Calculations on In3Al2PSb4 in C2 with r2SCAN yield a density of 4.982 g/cm³, a mean distance to the nearest neighbour of 2.591 Å, a lattice constant a of 13.89 Å, a lattice constant b of 6.261 Å, a lattice constant c of 9.868 Å and a β of the conventional cell of 134.6 °.

Calculations on VFeCoNi in Pmmm with PBEsol (remark: doubtful) yield a density of 8.668 g/cm³, a mean distance to the nearest neighbour of 2.468 Å, a lattice constant a of 3.461 Å, a lattice constant b of 3.519 Å, a lattice constant c of 3.530 Å and a mean distance from the Fe site to its 12 nearest neighbours of 2.477 Å.